Computed values

Crystal; Case; Method; Remark; Reactive adsorption energy from the gas (negative if exothermic) [eV]
O2 adsorbed on an amorphous SiO2 surface with 2.1 –OTMS and 2.1 OH per nm²; coverage 0.69 per nm², reacted: CH3O2 (with CH3 from the surface, on Si); r²SCAN+rVV10; "not checked against measurements; one small patch, and a learned potential made the glass; the surface is metastable, as it has a lower form; other products may be lower"; -1.73
COS adsorbed on silicon (100)-(2×1) terminated with one H per dimer atom; coverage 0.85 per nm², reacted: its S on 1 Si, its C on 1 Si, inserted into a surface bond, and in the surface 1 Si-Si bond opened; RPBE-D3//r²SCAN+rVV10; "not checked against measurements; other products may be lower"; -0.21
WCl6 adsorbate on a bare α-Al2O3(0001) slab; coverage 0.73 per nm², reacted: split into WOCl5 (with O from the surface, on Al) and Cl (on Al), 1 W-Cl bond opened; r²SCAN+rVV10; "not checked against measurements; other products may be lower"; -3.22
SiH3(NMe2) adsorbed on bare wurtzite ZnO(10-10); coverage 0.75 per nm², reacted: split into SiC2H8N (on O and Zn) and H (on Zn), 1 Si-H bond opened; rev-vdW-DF2//r²SCAN+rVV10; "not checked against measurements; other products may be lower"; -2.43
HfBr4 adsorbed on hydroxylated monoclinic HfO2(-111), with 2.3 terminal OH and 2.3 bridging OH per nm²; coverage 0.76 per nm², reacted: split into HfBr3 (on Hf and O) and Br (on Hf), 1 Br-Hf bond opened; HSE06-D3//r²SCAN+rVV10; "not checked against measurements; other products may be lower"; -3.70
SiMe3Cl adsorbed on hydroxylated monoclinic ZrO2(-111), with 4.5 bridging OH per nm²; coverage 0.75 per nm², reacted: split into SiC3H9 (on O) and Cl (on Zr), 1 Si-Cl bond opened; HSE06-D3//r²SCAN+rVV10; "not checked against measurements; other products may be lower"; -2.18
Ti(NMe2)4 adsorbed on Mo(110), with half a layer of O in threefold hollows (2×1); coverage 0.89 per nm², reacted: split into TiC6H18N3 (on Mo and O) and C2H6N (on Mo), 1 Ti-N bond opened; r²SCAN+rVV10; "not checked against measurements; other products may be lower"; -3.03
NH adsorbed on hydroxylated anatase TiO2(001), with 4.7 terminal OH per nm²; coverage 0.78 per nm², reacted: NH2 (with H from the surface, on O); rev-vdW-DF2//r²SCAN+rVV10; "not checked against measurements; the real surface's reconstruction is left out; other products may be lower"; -2.41
SiH4 on the clean rutile SnO2(110) surface; coverage 0.78 per nm², reacted: split into SiH3 (on O) and H (on O), 1 Si-H bond opened; rev-vdW-DF2//r²SCAN+rVV10; "not checked against measurements; electrons probably enter the slab's conduction band, so it's sensitive to the cell and method; depends on the slab's thickness; other products may be lower"; -3.31
ClF3 on clean Ge(100)-p(2×2) with buckled dimers; coverage 0.78 per nm², reacted: split into Cl (on Ge) and 3 × F (on Ge), 3 Cl-F bonds opened; ωB97M-V//r²SCAN+rVV10; the same calculation in r2SCAN+rVV10 missed its lab check; -11.84
CO adsorbed on amorphous Si3N4 (NH2: 4.3 nm⁻², NH: 4.3 nm⁻²); coverage 0.86 per nm², reacted: its C on 1 N and 1 Si, inserted into a surface bond, and in the surface 1 Si-N bond opened; ωB97M-V//r²SCAN+rVV10; "not checked against measurements; one small patch, and a learned potential made the glass; the surface is metastable, as it has a lower form; other products may be lower"; -0.54
HF on GaN(0001) with 75% of top Ga sites capped by NH2 and 25% by NH3; coverage 0.95 per nm², reacted: split into F (on Ga) and H (on N), 1 F-H bond opened; HSE06-D3//r²SCAN+rVV10; "not checked against measurements; the slab has an unscreened polarization field; other products may be lower"; -1.30
HF on clean tetragonal SrTiO3(001) with an outermost TiO2 layer; coverage 0.83 per nm², reacted: split into F (on Ti) and H (on O), 1 F-H bond opened; r²SCAN+rVV10; "not checked against measurements; the real surface's reconstruction is left out; other products may be lower"; -2.03
adsorbed RuO4 on the Si0.5Ge0.5(100)-2×1 surface with singly H-terminated dimers (one H per dimer atom); coverage 0.82 per nm², reacted: split into RuO3 (on Ge and Si) and O (on Si), 1 Ru-O bond opened; RPBE-D3//r²SCAN+rVV10; "not checked against measurements; one random arrangement of the alloy; other products may be lower"; -3.83
Sn(NMe2)4 adsorbed on bare Ru(0001); coverage 0.99 per nm², reacted: split into SnC6H18N3 (on Ru) and C2H6N (on Ru), 1 Sn-N bond opened; r²SCAN+rVV10; "this method missed its lab check; other products may be lower"; -5.52
SiH(NMe2)3 adsorbed on bare Ir(111); coverage 0.98 per nm², reacted: split into SiC6H18N3 (on Ir) and H (on Ir), 1 Si-H bond opened; vdW-DF2; "the same calculation in r2SCAN+rVV10 missed its lab check; other products may be lower"; -1.62
InMe3 adsorbed on bare Rh(111); coverage 1.01 per nm², reacted: split into InCH3 (on Rh) and 2 × CH3 (on Rh), 2 In-C bonds opened; vdW-DF2; the same calculation in r2SCAN+rVV10 missed its lab check; -2.43
GeCl4 on NH-terminated TiN(111), with 1 ML NH in the next-layer N sites; coverage 1.08 per nm², reacted: split into GeCl3 (unbound) and Cl (on Ti), 1 Ge-Cl bond opened; r²SCAN+rVV10; "not checked against measurements; an idealized termination; other products may be lower"; -1.69